PBE+D3(BJ) run on NaAgSe [P4/nmm], +1.5% (001) biaxial strain, out-of-plane dimension fixed finished: E_strained − E_unstrained = 2.600 meV atom⁻¹, ⟨σ∥⟩ (tension positive) = 1.321 GPa
SevenNet-0 (machine-learned potential) run on GaBP2 [P3m1], +2% (0001) biaxial strain, out-of-plane dimension fixed (remark: without LO-TO splitting) finished: ω_max(Γ) = 591 cm^-1
GGA-PBE run on ordered ZnS0.25Se0.5Te0.25 [P3m1] finished: direction-averaged hole mass mh (harmonic mean) = 0.242 m₀, Hill shear modulus = 25.70 GPa, Young's modulus E in the Hill approximation = 66.56 GPa, C11 = 89.97 GPa, C12 = 39.13 GPa
GGA-PBE run on CeOCl [P4/nmm] (remark: without LO-TO splitting) finished: ω_max(Γ) = 402 cm^-1
PET-OMAD-S (machine-learned potential) run on ordered Ba2MgInSi1.5Ge0.5 [Fmm2], uniaxially strained by -1% along [001] finished: mean atomic volume = 30 Å³/atom
GGA-PBEsol run on ordered ZnSe0.5S0.5 [P-4m2], +1% biaxial strain parallel to (001) finished: (001) out-of-plane strain = -1.227 %
TPSS run on ordered Si0.5Ge2.5N4 [Pm] finished: calculated band gap Eg = 2.2 eV
r2SCAN meta-GGA run on platinum (Pt) finished: density of states within about 0.2 eV of the Fermi energy = 1.757 states/eV per atom, mean carrier speed at the Fermi energy = 4.279 10⁵ m/s
r2SCAN meta-GGA run on Ru2PtCuAl2 [P4/mmm] finished: mean atomic volume = 13 Å³/atom
PW91 run on Rb2Au2Ti2PN3 [Fmm2] finished: enthalpy of formation = -0.6 eV/atom
SevenNet-l3i5 (machine-learned potential) run on TiHfO4 [Cmmm], -1.6% biaxial strain in the (001) plane finished: E_strained − E_unstrained = 6.477 meV atom⁻¹, ⟨σ∥⟩ (tension positive) = -5.637 GPa
GGA-PBEsol run on Fe2CoNi2 [R-3m], -1.5% biaxial strain parallel to (0001) finished: total magnetic moment per atom = 1.5 μB/atom
SevenNet-l3i5 (machine-learned potential) run on ordered NbWS1.5Se2.5 [P3m1] (remark: doubtful: it includes the strain energy of another functional's geometry) finished: enthalpy of formation = -0.7 eV/atom
GGA-PBE run on WReS3Se [P3m1] finished: total magnetic moment per atom = 0.1 μB/atom
r2SCAN meta-GGA run on NaBaHfBiO6 [F-43m], uniaxially strained by -2.25% along [110] finished: density = 7.594 g/cc, mean nearest-neighbour (NN) spacing = 2.204 Å, distance from hafnium to the closest atom in its first coordination shell = 2.043 Å, maximum first-shell Hf–neighbour separation r_max = 2.070 Å, average strain perpendicular to the loading direction = 0.651 %
DFT-LDA run on CdI2, sheet, +1% biaxial strain in its plane finished: E_strained − E_unstrained = 1.058 meV atom⁻¹, mean normal membrane stress (tension positive) = 0.384 N/m